When Ti4As4Te3Se [C2] is calculated with PBEsol (remark: doubtful: it relaxed to a cell whose proportions differ from the given one's by over 8%), the density of states within about 0.4 eV of the Fermi level is 0.220 states/eV per atom, the shear modulus (Hill average) is 75.96 GPa, the Young's modulus (Hill average) is 182.0 GPa, the highest zone-centre vibration of the computed cell is 312.1 cm⁻¹, the energy of mixing from TiAsTe and TiAsSe in the Immm structure is 11.64 meV/atom and the Poisson's ratio (Hill average) is 0.198.
We ran rev-vdW-DF2 on IrCuAl4 [P4/mcc] and found that its density of states within about 0.4 eV of the Fermi level is 0.408 states/eV per atom.
When ZnPd2Si2 [C2/m] is calculated with HSE06, the density of states within about 0.4 eV of the Fermi level is 0.252 states/eV per atom and the highest zone-centre vibration of the computed cell is 387.0 cm⁻¹.
When LaZrPb [P4/nmm] is calculated with rev-vdW-DF2, the density of states within about 0.4 eV of the Fermi level is 1.219 states/eV per atom.
When AlB2-type HfB2 [P6/mmm] is calculated with HISS, the density of states within about 0.4 eV of the Fermi level is 0.084 states/eV per atom.
We ran r2SCAN+SOC on ZrAu2CuZn2 [C2/m] and found that its density of states within about 0.4 eV of the Fermi level is 0.489 states/eV per atom.
When Sc2ZrN2 [Immm] is calculated with TPSS, the density of states within about 0.4 eV of the Fermi level is 0.480 states/eV per atom.
We ran PBEsol on magnetite (Fe3O4) [Fd-3m] (at 10 GPa) and found that its density of states within about 0.4 eV of the Fermi level is 0.829 states/eV per atom and its spin polarisation near the Fermi level is -91.68 %.
When HfTi4Mn [P-1] is calculated with SCAN+rVV10, the density of states within about 0.4 eV of the Fermi level is 0.859 states/eV per atom.
We ran HSE06 on VWMo2Si8 [P4/mmm] and found that its density of states within about 0.4 eV of the Fermi level is 0.182 states/eV per atom, its shear modulus (Hill average) is 192.2 GPa, its Young's modulus (Hill average) is 447.8 GPa, its elastic constant C11 is 400.9 GPa, its elastic constant C12 is 143.2 GPa and its elastic constant C13 is 98.04 GPa.
We ran PBEsol on MoNi4 [I4/m] and found that its density of states within about 0.4 eV of the Fermi level is 1.055 states/eV per atom, its shear modulus (Hill average) is 100.9 GPa, its Young's modulus (Hill average) is 266.9 GPa, its elastic constant C11 is 355.8 GPa, its elastic constant C12 is 185.9 GPa and its elastic constant C13 is 211.9 GPa. When Ni0.8Mo0.2 (alloy, Fm-3m) is measured, the Young's modulus is 189 GPa (film, electrodeposited, 29 wt% Mo, about 6 nm grains, nanoindentation).
We ran r2SCAN+SOC on Pd2AgGa [P4/mmm] and found that its density of states within about 0.4 eV of the Fermi level is 0.284 states/eV per atom.